DFT results

Task: estimate the r2SCAN+rVV10 result for amorphous Si51B37P12 oxide (remark: a learned potential made the glass; this method failed its lab check; its conductivities tend to be low).
Answer: κ$_{AF}$ at 100 K 0.384 W/m-K, κ$_{AF}$ at 150 K 0.525 W/m-K, κ$_{AF}$ at 200 K 0.628 W/m-K, κ$_{AF}$ at 250 K 0.706 W/m-K, κ$_{AF}$ at 400 K 0.856 W/m-K and κ$_{AF}$ at 500 K 0.915 W/m-K